{"compound": "sodium hexafluorostannate", "space_group": "#136", "method": "r²SCAN", "highest phonon frequency [cm-1]": 605, "highest longitudinal phonon frequency at gamma [cm-1]": 605, "mean phonon frequency [cm-1]": 264, "Debye temperature of the mean phonon frequency [K]": 506, "widest phonon gap [cm-1]": 121, "zero point energy [meV/atom]": 49.0}
{"compound": "FeP3O11", "space_group": "C2/c", "system": "at 600 K", "method": "r2SCAN+U", "median speed (heat carriers along the best direction) [km/s]": 2.4, "median lifetime (heat carriers along the best direction) [ps]": 3.4}
{"compound": "Ba2Zr3S8", "space_group": "#12", "method": "r2SCAN+rVV10", "isochoric specific heat at 298 K [J/(g K)]": 0.371}
{"compound": "layered perovskite strontium pyroniobate", "space_group": "#36", "system": "Nb 3d5/2 XPS peak", "method": "HSE", "binding energy from the valence band top [eV]": 203.00}